Calculations on 2H-cuprous aluminate in #194 (temperature: 300) with Boltzmann equation in r²SCAN yield a lattice thermal conductivity (κxx + κyy + κzz)/3 at 300 K in r2SCAN of 63.7 W/(m·K), a lowest principal lattice thermal conductivity at 300 K from the phonon Boltzmann equation with r2SCAN force constants of 55.66 W/(m·K), a ratio of maximum to minimum directional lattice thermal conductivity at 300 K from the Boltzmann transport equation with the r2SCAN functional of 1.43, an average phonon linewidth-to-frequency ratio at 300 K from the Boltzmann transport equation with r2SCAN of 1.32 % and a fraction of the phonon thermal conductivity carried by interband tunneling at 300 K (r2SCAN BTE) of 0.34 %. Measurements on CuAlO2 (delafossite, R-3m) find a thermal conductivity of 3.5 W/(m K) (298 K, bulk material).